*Hf(NH)F2 → *Hf(NH)F + *F on the Hf/N-terminated HfN(100) facet by r2SCAN+rVV10//rev-vdW-DF2 (remark: the same calculation in rev-vdW-DF2 missed its lab check) → activation barrier from the adsorbed reactant 0.85 eV
the reaction AlH(CH2CHCH2)* → AlH* + CH2CHCH2* on Al-terminated Ni2Al3(10-11) by rev-vdW-DF2 (remark: this method missed its lab check; the saddle has no imaginary mode on a rigid slab; the barrier may be too low, as DFT didn't follow the whole path; the barrier may be far too high, as the path may not begin at the reactant's lowest pose) → activation barrier from the adsorbed reactant 0.70 eV
BH* → B* + H* on Ir(100) by rev-vdW-DF2 (remark: this method missed its lab check; the saddle is mainly another motion than the bond's breaking) → activation barrier from the adsorbed reactant 0.22 eV
*CHCHCHCHCHC → *CCHCHCHCHC + *H on the Al/Ru-terminated RuAl(110) facet by rev-vdW-DF2 (remark: this method missed its lab check) → activation barrier from the adsorbed reactant 0.43 eV